Crystal & Symmetry & Case & Theory & Isotropic part of the surface stress tensor (positive for tension) [N/m] \\
\hline
tetragonal LiPd2Tl & I4/mmm & (001) slab, outermost layer a half layer of LiTl, subsurface 2 Pd & r2SCAN meta-GGA & 0.9 \\
monoclinic Ba2PtZn2 & C2/m & (100) slab, outermost layer Ba, subsurface Zn & r2SCAN meta-GGA & 0.0 \\
monoclinic Ta5S8 & C2/m & (001) slab, outermost layer TaS, subsurface S & r²SCAN+rVV10 & 0.8 \\
orthorhombic LiLa4CuO8 & Cmmm & (131) slab, outermost layer a half layer of O, subsurface 2 La & r2SCAN meta-GGA & -0.4 \\